DFT results

Q: What does r²SCAN give for the lanthanum magnesium gold germanide LaMg₂Au₂Ge₂ (R3̄m)?
A: The average Bader volume per La atom is 23.2 Å3, the average Bader volume per Mg atom is 6.1 Å3, the average Bader volume per Au atom is 29.0 Å3 and the average Bader volume per Ge atom is 24.2 Å3.

Task: estimate the r²SCAN+rVV10 result for the cesium lanthanum plutonium selenide Cs₃LaPu₂Se₆ (C2/m).
Answer: average Bader volume per Cs atom 38.4 Å3, average Bader volume per La atom 22.4 Å3, average Bader volume per Pu atom 22.2 Å3 and average Bader volume per Se atom 38.4 Å3

Task: estimate the r²SCAN result for ScMg₆Zn₆ intermetallic (Immm).
Answer: average Bader volume per Sc atom 16.0 Å3, average Bader volume per Mg atom 7.7 Å3 and average Bader volume per Zn atom 27.3 Å3

Task: estimate the r²SCAN+rVV10 result for the manganese hafnium selenide MnHfSe₃ (Ama2).
Answer: average Bader volume per Mn atom 12.4 Å3, average Bader volume per Hf atom 13.5 Å3 and average Bader volume per Se atom 31.2 Å3

Q: What does r²SCAN+rVV10 give for the potassium lead yttrium bromide KPbYBr₆ (P3̄1c)?
A: The average Bader volume per K atom is 22.3 Å3, the average Bader volume per Pb atom is 25.3 Å3, the average Bader volume per Y atom is 14.8 Å3 and the average Bader volume per Br atom is 43.1 Å3.

Q: What does r²SCAN+rVV10 give for SrBaGeSe₄ (P2₁/m)?
A: The average Bader volume per Ba atom is 27.8 Å3, the average Bader volume per Sr atom is 19.7 Å3, the average Bader volume per Ge atom is 14.7 Å3 and the average Bader volume per Se atom is 36.1 Å3.

Task: estimate the r²SCAN result for Ta2V2C3 (C2/m).
Answer: average Bader volume per Ta atom 12.9 Å3, average Bader volume per V atom 9.8 Å3 and average Bader volume per C atom 11.2 Å3

Task: estimate the r²SCAN+rVV10 result for C₁₀H₆BrN₃S (P1̄).
Answer: average Bader volume per C atom 10.4 Å3, average Bader volume per H atom 6.5 Å3, average Bader volume per N atom 12.6 Å3, average Bader volume per S atom 24.2 Å3 and average Bader volume per Br atom 35.7 Å3